Computed values

1. Pb2SnZnTe4 [#6]: hybrid DFT (HSE06) formation enthalpy -0.34 eV atom⁻¹
2. PbCdSTe [#160]: MACE-MPA-0 (machine-learned potential) formation enthalpy -0.42 eV atom⁻¹
3. ordered Cd0.6Hg0.4S0.6Te0.4 [#119]: PET-OMAD-S (machine-learned potential) formation enthalpy -0.36 eV atom⁻¹
4. Pt2PbSn [#43]: MACE-MPA-0 (machine-learned potential) formation enthalpy -0.42 eV atom⁻¹
5. C12H4F4Br2O2 [#2]: DFT-LDA (remark: doubtful: it includes the strain energy of another functional's geometry) formation enthalpy -0.42 eV atom⁻¹
6. YSi3 [#139]: AM05 (remark: doubtful: it includes the strain energy of another functional's geometry) formation enthalpy -0.48 eV atom⁻¹
7. C6H5IN2 [#2]: rVV10 formation enthalpy -0.07 eV atom⁻¹
8. BaBiCuTe3 [#63]: DFT (PBEsol) formation enthalpy -0.68 eV atom⁻¹
9. Mn2FeIr2CoAl2 [P-4m2]: AM05 (remark: doubtful: it includes the strain energy of another functional's geometry) formation enthalpy -0.39 eV atom⁻¹
10. K2FeSe2 [#72]: DFT (r2SCAN) formation enthalpy -1.06 eV atom⁻¹
11. palladium monotelluride [#225]: hybrid DFT (HSE06) formation enthalpy -0.39 eV atom⁻¹; vs observed: PdTe (P63/mmc): formation enthalpy -9 kcal/mol (298 K)
12. Pt2NiAl3 [Ibam]: hybrid DFT (HSE06) (remark: doubtful: it includes the strain energy of another functional's geometry) formation enthalpy -0.71 eV atom⁻¹
13. LuPdAl [#62]: hybrid DFT (HSE06) formation enthalpy -1.01 eV atom⁻¹
14. Cr2Co5Ni [#139]: r²SCAN+rVV10 formation enthalpy 0.24 eV atom⁻¹
15. K2SnHfSe4 [#2]: DFT (r2SCAN) formation enthalpy -1.14 eV atom⁻¹
16. Sc2SSe2 [#71]: PET-OMat-S (machine-learned potential) formation enthalpy -1.74 eV atom⁻¹
17. MnGe3SSe3 [#8]: BLYP (remark: not the ground state; doubtful: it includes the strain energy of another functional's geometry) formation enthalpy -0.19 eV atom⁻¹
18. ordered FeSi4As1.5P2.5 [#1], P1 configuration, 58% heteroatomic pairs: LAK (remark: doubtful: it includes the strain energy of another functional's geometry) formation enthalpy -0.03 eV atom⁻¹
19. Rb2AgAuH6 [#139]: RPA@r²SCAN (remark: doubtful: it includes the strain energy of another functional's geometry) formation enthalpy -0.07 eV atom⁻¹
20. SrLi4Ge3 [P4/mmm]: DFT (r2SCAN) formation enthalpy -0.34 eV atom⁻¹
21. La4CoAg2 [C2/m]: DFT (PBEsol) formation enthalpy -0.12 eV atom⁻¹
22. C12H24N2S2 [#2]: rVV10 formation enthalpy -0.19 eV atom⁻¹
23. FeB-type hafnium monosilicide [#62]: DFT (r2SCAN) formation enthalpy -0.85 eV atom⁻¹; vs observed: formation enthalpy -34 kcal/mol, or -0.737 eV/atom (298 K, listed as formation energy)
24. SnPb4S2Te3 [#107]: DFT (PBEsol) formation enthalpy -0.38 eV atom⁻¹
25. In2ZnTe2 [#11]: DFT (PBEsol) formation enthalpy -0.15 eV atom⁻¹
26. Cs2InF5 [#123]: SevenNet-0 (machine-learned potential) formation enthalpy -2.69 eV atom⁻¹
27. Ir2CoNiSi2 [P3m1]: hybrid DFT (HSE06) (remark: doubtful: it includes the strain energy of another functional's geometry) formation enthalpy -0.39 eV atom⁻¹
28. HfZrTiS3Se3 [Cm]: DFT-LDA (remark: doubtful: it includes the strain energy of another functional's geometry) formation enthalpy -1.43 eV atom⁻¹
29. Hg6S2SeTe3 [#12]: PET-OMat-S (machine-learned potential) formation enthalpy 0.03 eV atom⁻¹
30. LiAc2OsSe6 [#225]: hybrid DFT (HSE06) (remark: doubtful: it includes the strain energy of another functional's geometry) formation enthalpy -1.08 eV atom⁻¹
31. Lu3RhO [R-3c]: DFT (r2SCAN) formation enthalpy -1.66 eV atom⁻¹
32. FeTe5 [#65]: SevenNet-0 (machine-learned potential) (remark: doubtful: it relaxed to a cell whose proportions differ from the given one's by over 8%) formation enthalpy 0.01 eV atom⁻¹